Computed values

Calculations on ZrNbCN (P4/mmm) (P4/mmm order with 33% unlike pairs) with PBEsol (remark: doubtful: it includes the strain energy of another functional's geometry) yield a total energy minus that of the P4mm configuration in which 17% of pairs are unlike of -10.05 meV/atom.